* (100)-oriented orthorhombic Te<sub>3</sub>Y<sub>2</sub> surface [Fddd], slab thickness = 8.6 Å: HISS ionization energy 5.65 eV
* AlGeTe<sub>3</sub>, neutral Ge vacancy in a sheet, periodic cell with 40 atoms: r2SCAN work function 5.61 eV
* triclinic CaLaRh<sub>2</sub>Sn<sub>4</sub> [P-1]: N12 (remark: doubtful: it includes the strain energy of another functional's geometry) energy of formation -0.80 eV/atom
* α-CuInSe<sub>2</sub>, Sb replacing Se, 1 out of 16: r²SCAN+D3(BJ)-ATM (remark: doubtful: it includes the strain energy of another functional's geometry) substitution energy 1.53 eV